First-principles data

| Compound | System | Method | Mean Born effective charge of N (perpendicular to c) [e] | Mean Born effective charge of N (along c) [e] |
|---|---|---|---|---|
| calcium- and silicon-codoped wurtzite AlN, with 8.33% and 8.33% of cation sites occupied, respectively | zero external stress, random alloy modelled by one Al40Ca4Si4N48 SQS | r2SCAN+rVV10 | -2.57 | -2.70 |